Simulation summary

ordered Mo0.5W0.5SSe (P-6m2)
functional: LAK
remark: doubtful
me*: 0.51 m0